Simulation summary

According to ωB97M-V//ωB97X-D3(BJ), the gas-phase dissociative electron attachment e⁻ + GaHI2 → GaI2 + H⁻ (remark: not checked against measurements) has a thermochemical threshold energy at 0 K of 2.27 eV.

According to detailed balance with unit sticking on RPBE//rev-vdW-DF2, adsorbed HCN on Ir(111) (remark: the same calculation in rev-vdW-DF2 missed its lab check on binding energies) has a log10 of the desorption rate constant in s⁻¹ (200 °C) of 10.3, a log10 of the desorption rate constant in s⁻¹ (300 °C) of 11.5 and a log10 of the desorption rate constant in s⁻¹ (400 °C) of 12.3.

According to harmonic transition-state theory on rev-vdW-DF2, the reaction RuO(EtCp)* → RuO* + (EtCp)* on Ru(0001) (remark: this method missed its lab check on barriers; DFT didn't follow the whole path) has a log10 of the forward rate constant in s⁻¹ (200 °C) of 1.3, a log10 of the forward rate constant in s⁻¹ (300 °C) of 3.2, a log10 of the forward rate constant in s⁻¹ (400 °C) of 4.5 and a log10 of the backward rate constant in s⁻¹ (300 °C, per site at unit coverages) of 1.3.

At the BEEF-vdW on rescaled rev-vdW-DF2 geometries level, substitutional Ta on one Si site 2.5 Å below the Si-terminated (112) surface of tetragonal MoSi2 (remark: the same calculation in rev-vdW-DF2 missed its lab check on pure metals) shows a substitution energy (Ta taken from solid Ta, Si returned to solid Si) of 1.25 eV and a segregation energy (from the like site 4.4 Å deep, negative if this site is favored) of -0.35 eV.

At the LAK on r²SCAN geometries level, an In atom (bonded to 6 O; 3.64 Å from the defect) at interstitial H (charge -1; as H on metal; nearest metals In at 1.8 Å, In at 1.9 Å, In at 2.6 Å, Zn at 3.2 Å and In at 3.6 Å) in amorphous InGaZnO4 (cooled at 270 K/ps) (remark: such values missed their lab check, which had only other elements; a learned potential made the glass; usually not the lowest form at this charge) shows a quadrupole coupling C_Q of ¹¹⁵In of -117 MHz.

According to DFT (r2SCAN), an extra Ir atom in hydrogenated amorphous silicon carbonitride (SiCN:H) with 39% H (mean over cells' lowest sites) (remark: not checked against measurements; the glass is a bond-switching model; inside a band) has a transition level above valence band (+3/+1) of -0.47 eV.

According to binary-encounter-Bethe (BEB) theory on Hartree-Fock orbitals with an ωB97M-V threshold, gaseous SiMe2F(NHSiMe3) (name: fluorodimethyl(trimethylsilylamino)silane) (remark: not checked against measurements) has a peak total electron-impact ionization cross section of 22.8 Å² and an electron energy at the peak of the ionization cross section of 76 eV.

At the r²SCAN+rVV10//rev-vdW-DF2 level, the step from cyclo[C(CHCH)CHCHCHCH]* and O* (initial state) to cyclo[C(CCH)CHCHCHCH]* and OH* (final state) on the Mo(110) facet (remark: the same calculation in rev-vdW-DF2 missed its lab check) shows an activation barrier from the separately adsorbed reactants of 1.78 eV.

At the PBEsol ΔSCF on r²SCAN geometries level, Pt on Si's site next to interstitial O in diamond cubic Si (space group Fd-3m) (charge 0, atom: Si with 1 O at 1.62 Å, 1 Pt at 2.31 Å and 2 Si at 2.34 Å, 1.6 Å from the defect) (remark: such values missed their lab check; one k-point can split like atoms by about 0.3 eV; the frozen core may make Si's shifts 10 to 20% too large) shows a core-level Si 2p binding-energy shift (relative to the perfect crystal) of 0.54 eV.

According to transition-state theory on r²SCAN+rVV10, the reaction Si-CH3 + H2O → Si-OH + CH4 of one molecule with one Si-CH3 bond in organosilicate glass (SiCOH) with CH3/Si = 1/3 (Si30C10O55H30 model) (at one 1.83 Å bond picked for a low product, with the attacked Si bonded to 3 O and 1 C, and the leaving C to 3 H and 1 Si at angles of 109°, 112° and 113° to the bond) (remark: not checked against measurements; the glass is a bond-switching model; may be several orders of magnitude too high; no tunnelling or back reaction) has a log10 of the rate constant in s⁻¹ (once the molecule is beside the bond, 25 °C) of -11.2 and a log10 of the rate per bond in s⁻¹ (in equilibrium with the gas at 1 bar, 25 °C) of -19.3.

According to harmonic transition-state theory on rev-vdW-DF2, the reaction Ti(CH3)F3* → TiF3* + CH3* on Al-terminated Al3Ti(110) (remark: this method missed its lab check on barriers) has a log10 of the forward rate constant in s⁻¹ (200 °C) of 4.0, a log10 of the forward rate constant in s⁻¹ (300 °C) of 5.7, a log10 of the forward rate constant in s⁻¹ (400 °C) of 6.9 and a log10 of the backward rate constant in s⁻¹ (300 °C, per site at unit coverages) of 9.7.

At the r²SCAN molecular dynamics level, the recoil ejection of N from the surface of bare (100)-oriented NbN surface (kick along the outward normal to the N atom, which has 5 N-Nb bonds to the surface and is outermost, 0.78 nm² cell at 0 K, one trajectory after a recoil of 7.93 eV) shows a gain in potential energy (at 5.23 fs) of 0.75 eV, a gain in potential energy (at 10.97 fs) of 2.63 eV, a gain in potential energy (at 16.76 fs) of 4.56 eV, a gain in potential energy (at 26.43 fs) of 6.22 eV, a gain in potential energy (at 40.92 fs) of 7.04 eV and a gain in potential energy (at 57.76 fs) of 7.30 eV.